DFT results

Within r²SCAN+rVV10 shifted to the HSE06 gap, Ba7B4Se13 in C2/c is found to have a refractive index in the long-wavelength limit of 2.29, an ion-clamped dielectric constant of 5.24, a n(589 nm) of 2.42, a long-wavelength refractive-index anisotropy of 0.068, a Δn at 589 nm of 0.075 and an Abbe value of 12.
YZr2Ga2 in P4/mbm was studied in DFT-r2SCAN, where its avg. Bader charge (Y) equals 1.31 e, its avg. Bader charge (Zr) equals 0.95 e and its avg. Bader charge (Ga) equals -1.61 e.
Within r²SCAN with spin–orbit coupling, C5H6N2 in P212121 is found to have a r2SCAN band gap with spin-orbit coupling of 3.79 eV.
KAsS3 in P21 was studied in r²SCAN+rVV10, where its per-atom electron population of the occupied K(3p) states equals 6.0, its centre of gravity of the occupied K 3p states with respect to the top of the valence band equals -13.15 eV, its per-atom electron population of the occupied As(4s) states equals 1.7, its centre of gravity of the occupied As 4s states with respect to the top of the valence band equals -10.26 eV, its per-atom electron population of the occupied As(4p) states equals 2.9 and its per-atom electron population of the occupied S(3p) states equals 4.5.